DFT results

| formula | space group | system | theory | remark | mean in-plane stress σ∥ (positive = tensile) [GPa] |
|---|---|---|---|---|---|
| AuPdSn8 | C222 | +3% (100) biaxial strain, out-of-plane dimension fixed | PBE | - | 2.901 |
| CuNi3In2 | P-6m2 | -1% biaxial strain in the (0001) plane | PBEsol | doubtful | -2.796 |
| BaO6SrZr2 | P4/mmm | +2% (001) biaxial strain | PBEsol | - | 6.716 |
| HfN5Nb2Ta2 | I4mm | -0.75% (001) biaxial strain | PBEsol | - | -6.543 |
| NbPt3S6Se2 | P2/m | -1% (100) biaxial strain | optB88-vdW | - | -1.409 |
| cesium silver antimony iodide (Cs2AgSbI6) | P4/mmm | +3.6% (100) biaxial strain | WC | - | 1.158 |
| PbGe5 | P21 | -1% biaxial strain in the (001) plane | PBEsol | - | -1.201 |
| HfO8SrTa2 | Cm | -0.75% (001) biaxial strain | SevenNet-0 (machine-learned potential) | - | -2.878 |
| Ga2InO6Sc | R3 | -1.5% (0001) biaxial strain | LDA | - | -6.410 |
| GeSi7 | R3m | -3% (0001) biaxial strain | LDA | - | -7.154 |
| Sc5InN6 | Cmmm | +2% biaxial strain in the (100) plane | r²SCAN | - | 7.489 |
| Hg2Te3Zn | C2 | +2% (001) biaxial strain | Stillinger-Weber (force field) | doubtful: it relaxed to a cell whose proportions differ from the given one's by over 8% | 0.313 |